## GeMg$_{2}$O$_{8}$SiZn$_{2}$ (#44)
DFT-LDA results
remark: doubtful: it includes the strain energy of another functional's geometry
E$_{f}$: -2.38 eV atom⁻¹

## AgCaP (#189)
RPBE results
remark: doubtful: it includes the strain energy of another functional's geometry
E$_{f}$: -0.70 eV atom⁻¹

## Ag$_{8}$FO$_{3}$ (#164)
SevenNet-l3i5 (machine-learned potential) results
E$_{f}$: -0.18 eV atom⁻¹

## WGe2 (I4/mmm)
r2SCAN meta-GGA results
E$_{f}$: 0.12 eV atom⁻¹

## HfSnTe4 (P2/m)
DFT-LDA results
remark: doubtful: it includes the strain energy of another functional's geometry
E$_{f}$: -0.40 eV atom⁻¹

## Re$_{2}$W$_{5}$ (#12)
PET-OMat-S (machine-learned potential) results
E$_{f}$: 0.07 eV atom⁻¹

## WMo3S8 (Pm)
PBE+D3(BJ) results
E$_{f}$: -0.99 eV atom⁻¹

## AuGaTe$_{2}$ (#156)
PET-OMat-S (machine-learned potential) results
E$_{f}$: -0.19 eV atom⁻¹

## wurtzite MgTe (P63mc)
PBE+D3(BJ) results
remark: doubtful: it includes the strain energy of another functional's geometry
E$_{f}$: -0.80 eV atom⁻¹
lab value: formation enthalpy = -209.3 kJ/mol, or -1.085 eV/atom (wurtzite, 298 K)

## BaNb$_{2}$O$_{15}$Sr$_{4}$Ta$_{2}$ (#156)
SevenNet-l3i5+D3(BJ) (machine-learned potential) results
E$_{f}$: -3.02 eV atom⁻¹

## AlGa2As3 (Cmc21)
r2SCAN meta-GGA results
E$_{f}$: -0.50 eV atom⁻¹

## Br$_{4}$Cs$_{4}$HfI$_{8}$Zr (#12)
PET-OMat-S+D3(BJ) (machine-learned potential) results
E$_{f}$: -1.71 eV atom⁻¹

## Si3C (R3m)
DFT (PBE) results
E$_{f}$: 0.28 eV atom⁻¹

## AlN$_{2}$Sc (#8)
rev-vdW-DF2 results
remark: doubtful: it includes the strain energy of another functional's geometry
E$_{f}$: -1.69 eV atom⁻¹

## Al$_{8}$Co$_{4}$NiPt$_{2}$Ti (#44)
WC results
remark: doubtful: it includes the strain energy of another functional's geometry
E$_{f}$: -0.62 eV atom⁻¹

## wurtzite indium monoarsenide (#186)
DFT-LDA results
remark: doubtful: it includes the strain energy of another functional's geometry
E$_{f}$: -0.21 eV atom⁻¹
lab value: InAs (F-43m): formation enthalpy = -58.6 kJ/mol (298 K)